First-principles data

substitutional Ga on an Hf site near the amorphous HfO$_{2}$/amorphous InGa$_{3}$Zn$_{2}$O$_{8}$ interface, d = 0.8 Å from interface 2 into a-HfO$_{2}$, local coordination 6 × O by TASK (remark: one site in one model; one charge is only metastable; the same calculation in HSE06 missed its lab check) -> (0/-1) charge transition level above the a-InGa$_{3}$Zn$_{2}$O$_{8}$ VBM -0.05 eV
N_O-H complex near the a-Al$_{2}$O$_{3}$/a-InGa$_{3}$Zn$_{2}$O$_{8}$ interface, z = 0.2 Å into amorphous InGa$_{3}$Zn$_{2}$O$_{8}$, with z = 0 at interface 1 by HSE06 (remark: one site in one model; a metastable level; the passivant doesn't stay bonded at the defect; includes a wider rearrangement of the stack; an unsure charge correction; its depth differs with its charge; this method missed its lab check) -> (+6/+5) charge transition level above the a-InGa$_{3}$Zn$_{2}$O$_{8}$ VBM 1.85 eV